Simulation summary

Calculations on a surface W atom (bonded to 10 W, and to C of the adsorbate; level with the adsorbate-free surface's top heavy atom) beside the adsorbed product of the step NMe2* → NMe* + CH3* (earlier: NMe2 is adsorbed alone) on bare W(110) (coverage 0.88 per nm²) with r²SCAN ΔSCF on r²SCAN+rVV10 geometries (remark: its lab check passed, but had no case like this; the product may have lower forms) yield a W 4f7/2 core-level binding energy relative to EF (calibrated against one experimental peak) of 31.21 eV, a W 4f7/2 CLS relative to the substrate component of -0.18 eV, an initial-state component of the W 4f7/2 binding energy shift with respect to the substrate line of -0.02 eV and a W 4f7/2 final-state shift vs. the substrate line of -0.16 eV.
With rev-vdW-DF2, we obtain for adsorbed AlH(CH3) on the aluminum-terminated (100) surface of RuAl already bearing 6.5 CH3 per square nanometer (surface cell area 1.07 nm²) (remark: this method missed its lab check on clean surfaces) a formation energy with respect to solid Al and gas-phase CH4 of 0.51 eV and an adsorption energy relative to that on the clean surface (positive = destabilized) of 0.32 eV.
Calculations on Cu at the Zn position in cubic zinc sulfide (M_tot = 1 μ_B at q = 0, M_tot = 0 μ_B at q = -1) with HISS (remark: such values missed their lab check) yield a vertical emission energy for radiative capture of an electron by the defect in charge state 0 of 2.42 eV, a vertical optical ionization energy, electron to the conduction band, initial charge state -1 of 2.98 eV, a vertical optical emission energy, defect to valence band, charge -1 before capture of 0.94 eV and a vertical optical ionization energy, hole to the valence band, initial charge state 0 of 1.51 eV.
Calculations on the reaction of Hf(OH)F2–OHf(OH)3 (model compound for HfO2) with HF and the H3O⁺ ion that cleaves the Hf–O linkage in water (alternative to the lowest reaction path found, bond from metal to entering group formed first, 3 extra explicit waters, c(etchant) = 1 mol/L, etchant fragments already together) with ωB97M-V/C-PCM//B3LYP-D4 (remark: this method missed its lab check; a structure keeps a stray imaginary mode; the metal has fewer neighbors than in many solids, so may react far more easily than its film; the metal may hold too few waters; ωB97M-V's barriers on metals are below measured ones; forms with a further bridge, which can be much lower, were left out) yield a free energy of activation ΔG_act (25 °C, max. rise from reactants or any prior minimum) of 69.7 kJ/mol.
Calculations on cation-deficient wurtzite ZnO with 6.25% of cation sites vacant to compensate Ga on 12.5% of cation sites (stress-free, one Zn39Ga6O48 SQS, most favourable unconstrained ferroelectric reversal path identified in a cell of 48 f.u.) with r²SCAN (remark: not checked against measurements) yield an activation barrier for ferroelectric switching of 48.5 meV per formula unit.
Calculations on the oxidation of the Si–H bond in the silicon cluster model Si(SiH3)F2–H by aqueous H2SO5 (3 additional explicit water molecules, 1 M preassociated etchant, stepwise oxidation) with PBE0-D3(BJ)/SMD//B3LYP-D4 (remark: this method missed its lab check) yield a free energy of the pre-reaction complex with respect to the isolated reactants at 25 °C of 23.6 kJ/mol, a G(adduct intermediate) − G(separated reactants) at 25 °C of 56.0 kJ/mol, a Gibbs free energy of TS2 (H–O formation, Si–H and O–O cleavage, H transfer) relative to the separated reactants at 25 °C of 80.9 kJ/mol and a ΔG of the product complex vs. separated reactants (25 °C) of -442.6 kJ/mol.
Calculations on an adlayer of CN on Rh(100) (1.16 nm² cell) with optB88-vdW//rev-vdW-DF2 yield an E_f/adsorbate (mean) at 13.8 per nm², gas references CH4, NH3 and H2 of 3.08 eV.
Calculations on a single Ir impurity in phosphosilicate glass at 1 P : 8 Si (q = +2 e, Fermi level in mid-gap, arithmetic mean over the global-minimum sites of the cells) with HSE06 on r²SCAN geometries (remark: not checked against measurements; the glass is a bond-switching model) yield an E_sol vs. isolated Ir atom of -0.43 eV.
With r²SCAN with a full core hole, we obtain for an O atom (neighbours Ga at 1.87 Å (which has 4 O), In at 2.07 Å (5 O), In at 2.24 Å (6 O); 1.81 Å from the defect) at an O vacancy (charge +2; the missing O was bonded to 2 In and 1 Ga; nearest metals Ga at 2.1 Å, In at 2.3 Å, In at 3.2 Å, In at 3.2 Å and Zn at 4.0 Å) in InGaZnO4 in a low-density amorphous state at 4.75 g/cm³ (remark: such values missed their lab check; a learned potential made the glass; includes a lasting rearrangement of the glass) a shift in the O K-edge absorption threshold with respect to the same atom without the defect of 0.42 eV and an O K-edge absorption centroid shift relative to the same atom without the defect of 0.13 eV.
With HSE06 ΔSCF on r²SCAN geometries, we obtain for Hf on Ga's site in zinc-blende GaP (space group F-43m) (charge +1, atom: P with 4 Ga at 2.36 Å, 4.5 Å from the defect) (remark: such values missed their lab check, which had only other elements; one k-point can split like atoms by about 0.3 eV) a ΔEB(P 2p) relative to the perfect crystal of 0.28 eV.
With r²SCAN+rVV10, we obtain for a surface O atom (bonded to 2 Ga, and to Si of the adsorbate; 0.2 Å above the adsorbate-free surface's top heavy atom) beside reacted SiMe3Cl (split into C3H9Si (on O) and Cl (on Ga)) on bare β-Ga2O3(010) (coverage 0.73 per nm²) (remark: the surface is metastable, as it has a lower form; other products may be lower) a length of the shortest oxygen–gallium bond of 1.87 Å, a largest bonded O–Ga distance of 2.14 Å and an O(surface)-Si(adsorbate) bond distance of 1.70 Å.
With optB88-vdW//rev-vdW-DF2, we obtain for the reaction HF* → F* + H* on Si-terminated Mo3Si(110) precovered with 8.9 F per nm² (surface cell area 1.35 nm²) (remark: the same calculation in rev-vdW-DF2 missed its lab check on clean surfaces' barriers; the surface itself rearranges; it binds differently on the clean surface) a coverage-induced shift of the transition-state energy from its clean-surface value, both relative to the gas phase of -0.07 eV.
Calculations on an O atom (bonded to 1 In and 2 Ga; 3.61 Å from the defect) at an O vacancy holding two H (charge +2; as one H on metal and a hydroxyl; the missing O was bonded to 1 In, 1 Ga and 1 Zn; nearest metals Zn at 1.9 Å, Ga at 2.1 Å, In at 2.9 Å, Ga at 3.3 Å and Ga at 3.3 Å) in amorphous In-Ga-Zn oxide (In:Ga:Zn = 1:2:1) with r²SCAN (remark: such values missed their lab check; a learned potential made the glass) yield a ¹⁷O QCC (C_Q) of -3.73 MHz and an electric field gradient asymmetry parameter of 0.88.
Calculations on the reaction 31 Ni(acac)2(g) + 12 SiHCl3(g) + 43 H2(g) → Ni31Si12(s) + 62 CH2CCHCCH(g) + 36 HCl(g) + 124 H2O(g) (acac: acetylacetonate) with ωB97M(2) with measured sublimation enthalpies and rev-vdW-DF2's formation energy of the solid (remark: the same calculation in ωB97M-V missed its lab check) yield a ΔrH(298 K) of 236.29 eV.
Calculations on Ta(NH2)Br4 + NH3 → Ta(NH2)2Br3 + HBr (gas-phase protonolysis) with ωB97X-D3(BJ) yield an entropy change of the reaction at 298 K and 1 bar of 3.3 J/(mol K) and a ΣZPE(products) − ΣZPE(reactants) of -10.5 kJ/mol.
With DD-PBE0 on HSE06 geometries, we obtain for C on Si's site next to Mg on Si's site in 4H-SiC (space group P63mc) (4H polytype, charge 0, spin 1, on the hexagonal site of Si and the quasi-cubic site of Si, about C1 symmetry, nucleus: Mg with 4 C at 2.09 to 2.21 Å, part of the defect, 3.12 Å from the atom with the most spin) (remark: the ground state is unsure; the isotropic part lacks core polarization) a ²⁵Mg isotropic hyperfine coupling constant of 4.10 MHz and a b(²⁵Mg) = (A∥ − a)/2 of -1.42 MHz.
Calculations on an O atom (bonded to 1 Ga and 2 Zn; 3.83 Å from the defect) at interstitial H (charge -1; as a hydroxyl; nearest metals Ga at 2.4 Å, Ga at 2.5 Å, Zn at 2.8 Å, Ga at 2.8 Å and Zn at 3.3 Å) in amorphous Ga-Zn oxide (Ga:Zn = 1:2) with r²SCAN (remark: not checked against measurements; a learned potential made the glass; it may ionize in a larger cell; metals trap two of the electrons, and in HSE06 such forms are almost never as stable as charge +1; includes a lasting rearrangement of the glass; without the cell's charged background, about 0.2 eV higher per unit of positive charge; with the core hole its sign may differ) yield an initial-state O 1s core-level shift (CLS) from the mean O binding energy in the defect-free film of -0.27 eV and an initial-state contribution to the O 1s binding energy shift, referenced to the same atom with no defect present of -0.13 eV.
Calculations on one impact of a neutral 25 eV Ar atom on α-quartz SiO2(0001), geminal silanol density 9.7 nm⁻², loaded with 5.6 nm⁻² HCl (incident along the normal, on a line that passes 1.41 Å from Cl 2.6 Å above the top and 1.92 Å from H 2.7 Å above the top, slab at 0 K, depths below the host's highest atom, negative above it) with r²SCAN molecular dynamics (remark: the total energy wasn't well conserved; one trajectory, not a mean) yield a kinetic energy of the substrate at t = 34 fs of 7.29 eV, a kinetic energy of the substrate at t = 41.3 fs of 7.82 eV, a kinetic energy of the substrate at t = 86.8 fs of 10.64 eV, a kinetic energy of the substrate at t = 234.8 fs of 8.70 eV, a kinetic energy of the substrate at t = 341.4 fs of 6.80 eV and a kinetic energy of the substrate at t = 467.9 fs of 4.17 eV.
With DD-RSH-CAM, we obtain for Rh on Zr's site in HfZrO4 (space group P-1) (an ordered alloy) (remark: less sure for a partly filled d or f shell; the carriers may be the host's own; a charge may not be stable) an E(3−/5−) - E_VBM of 6.20 eV and an E_CBM - E(3−/5−) of 0.33 eV.
Calculations on an N atom (in C9H17HfN2; bonded to 2 C and Hf, and to Al of the surface; one of 2 alike) of reacted HfCp(NMe2)3 (split into C9H17HfN2 (on Al and N) and C2H6N (on Al)) on bare AlN(10-10) (coverage 0.59 per nm²) with r²SCAN ΔSCF on r²SCAN+rVV10 geometries (remark: not checked against measurements; other products may be lower) yield a N 1s core-level shift (CLS) vs. N bonded to 2 C and Hf in gas-phase CpHf(NMe2)3, averaged over 3 such atoms of 0.86 eV, an initial-state N 1s binding energy shift vs. N bonded to 2 C and Hf in gas-phase HfCp(NMe2)3, mean of 3 such atoms of 1.84 eV and a final-state effect in the N 1s core-level binding energy shift with respect to N coordinated to 2 C and Hf in gas-phase (C5H5)Hf(NMe2)3, averaged over 3 such atoms of -0.98 eV.
With PBEsol ΔSCF on r²SCAN+rVV10 geometries, we obtain for a Cl atom (bonded to W, and to Al of the surface; Cl-W 2.47 Å, Cl-surface Al 2.34 Å; one of 2 alike) of intact adsorbed WCl6 on pristine NiAl (110) facet (1.08 nm⁻² coverage) (remark: not checked against measurements; partly dissociated, with a bond stretched by over 18%; may be in another magnetic state; at best metastable, as a reacted form is lower) a Cl 2p3/2 binding energy shift relative to Cl bonded to W in gas-phase WCl6 (work function of the adsorbate-free surface added) of -2.06 eV.
Calculations on an ordered monolayer of the amine C10H6F17N (R-NH2 → RNH2*, R = 1H,1H,2H,2H-perfluorodecyl) on bare Ni(111) (2.75 molecules per nm², 1 per cell) with optB88-vdW on rev-vdW-DF2 geometries (remark: not checked against measurements; uncertain by about 0.2 μB) yield a ΔM_spin of the FM slab upon adsorption of -0.4 μB per molecule.
Calculations on La solute in nickel disilicide (space group Fm-3m) (chemical potentials bounded by the elemental phases or spontaneous vacancy formation, competing compounds not considered) with PBEsol on r²SCAN geometries (remark: the same calculation in r2SCAN missed its lab check; this route is in doubt) yield an equilibrium activation energy for diffusion by the Si vacancy mechanism, relative to its most stable site (Ni-rich limit) of -1.02 eV and an equilibrium activation energy for diffusion by the Si vacancy mechanism, relative to its most stable site (Si-rich limit) of -0.34 eV.
With r²SCAN, we obtain for the As_Si-H_i pair in nickel monosilicide (space group Pnma) (MnP-type structure, 96-site supercell, separation 3.77 Å, 1 shared host neighbour, H with 3 Ni and 2 Si neighbours) a nearest H–Ni separation of 1.67 Å.